Simulation summary

β-Si3N4, Pt_Si, q = -1, S = 1/2, approximately C1 symmetry | PBEsol on HSE06 geometries | total spin population on the N atoms 0.45 electrons | total spin population on the Pt atoms 0.48 electrons | total spin population on the Si atoms 0.07 electrons
Si2N2O [Cmc2_1, No. 36], V_O–V_O pair, q = +1, S = 1/2, approximate Cs symmetry | PBEsol on HSE06 geometries (remark: this charge is never the stable one) | total spin population on the N atoms 0.38 electrons | total spin population on the O atoms 0.03 electrons | total spin population on the Si atoms 0.59 electrons